Simulation summary

## SrMgAg2Au3 in C2, on the lattice of CaMgAg2Au3
MACE-MPA-0 (machine-learned potential) results
G$_{H}$: 28.57 GPa
Young's modulus (Voigt–Reuss–Hill average): 77.09 GPa
Poisson's ratio (Voigt–Reuss–Hill average): 0.349
longitudinal sound speed in the polycrystalline material: 3.378 km s⁻¹
speed of sound (shear waves, polycrystal): 1.626 km s⁻¹
Debye temperature derived from elastic moduli: 200.0 K

## tetragonal Ag1 Al1 In4 Se8 in P-42m, no. 111
r2SCAN results
G$_{H}$: 15.06 GPa
Young's modulus (Voigt–Reuss–Hill average): 38.62 GPa
C$_{11}$: 46.53 GPa
C$_{12}$: 28.10 GPa
C$_{13}$: 21.37 GPa

## rhombohedral Al5 As3 In3 Sb5 in R3m, no. 160, at the lattice parameters of Ga$_{3}$Al$_{5}$As$_{3}$Sb$_{5}$
PBEsol results
G$_{H}$: 24.73 GPa
Young's modulus (Voigt–Reuss–Hill average): 66.60 GPa
C$_{11}$: 107.8 GPa
C$_{12}$: 57.76 GPa
C$_{13}$: 49.06 GPa
C$_{33}$: 124.6 GPa

## orthorhombic Mg2 Ni1 Se4 in Imma, no. 74
PET-OMAD-S (machine-learned potential) results
G$_{H}$: 11.10 GPa
Young's modulus (Voigt–Reuss–Hill average): 31.28 GPa
Poisson's ratio (Voigt–Reuss–Hill average): 0.409
longitudinal sound speed in the polycrystalline material: 3.953 km s⁻¹
speed of sound (shear waves, polycrystal): 1.549 km s⁻¹
Debye temperature derived from elastic moduli: 187.4 K

## orthorhombic Ge1 Li2 S4 Zn1 in Aem2, no. 39
SevenNet-l3i5+D3(BJ) (machine-learned potential) results
G$_{H}$: 18.29 GPa
Young's modulus (Voigt–Reuss–Hill average): 48.79 GPa
highest Γ-point phonon frequency of the simulation cell: 439.9 cm⁻¹
energy relative to the ordered I-4 structure: 9.542 meV per atom
Poisson's ratio (Voigt–Reuss–Hill average): 0.334
longitudinal sound speed in the polycrystalline material: 4.950 km s⁻¹

## cubic Au1 Hf1 Ni4 in F-43m, no. 216
PET-OMat-S (machine-learned potential) results
G$_{H}$: 89.00 GPa
Young's modulus (Voigt–Reuss–Hill average): 231.1 GPa
C$_{11}$: 291.5 GPa
C$_{12}$: 140.2 GPa
C$_{44}$: 99.22 GPa
Poisson's ratio (Voigt–Reuss–Hill average): 0.298

## trigonal Ag2 Bi4 Mg2 Sr3 in P-3m1, no. 164
r2SCAN results
G$_{H}$: 24.91 GPa
Young's modulus (Voigt–Reuss–Hill average): 61.80 GPa
C$_{11}$: 86.65 GPa
C$_{12}$: 33.80 GPa
C$_{13}$: 18.47 GPa
C$_{33}$: 55.69 GPa

## V4C2GaSn in P-6m2
MACE-MPA-0 (machine-learned potential) results
G$_{H}$: 87.80 GPa
Young's modulus (Voigt–Reuss–Hill average): 223.4 GPa
C$_{11}$: 310.0 GPa
C$_{12}$: 113.1 GPa
C$_{13}$: 105.8 GPa
C$_{33}$: 222.6 GPa